Calculated properties

Crystal, Symmetry, Theory, Result
LiC5H3O2N4·2H2O, "P1, no. 1", r2SCAN+rVV10, energy separation between the two highest valence bands 1.43 eV
Sr5CrN5, "C2/m, no. 12", r2SCAN, second-order elastic constant C46 -1.0 GPa